DFT results

* Al4Sb3As (P-43m), Cr interstitial (Cr_i), ordered alloy, under the most favorable growth conditions for the defect, Δμ_Cr = -0.13 eV relative to the elemental phase: r2SCAN+rVV10 with HSE06 band edges (remark: a lower state may be missing; the defect may not keep this charge in a larger cell; an unsure finite-size correction; not checked against measurements) formation energy with Fermi level at valence band top (charge +3) 0.81 eV
* rhombohedral perovskite LaAlO3, N interstitial (N_i), growth conditions chosen to minimise the dopant's formation energy, N chemical potential -1.03 eV referenced to the element: r2SCAN with HSE06 band edges (remark: a lower state may be missing; not checked against measurements) formation energy with Fermi level at valence band top (charge +3) 2.54 eV, formation energy with Fermi level at valence band top (charge +2) 3.38 eV, formation energy with Fermi level at valence band top (charge +1) 5.12 eV, formation energy with Fermi level at valence band top (charge 0) 6.87 eV, formation energy with Fermi level at valence band top (charge -1) 9.53 eV, formation energy with Fermi level at valence band top (charge -2) 14.71 eV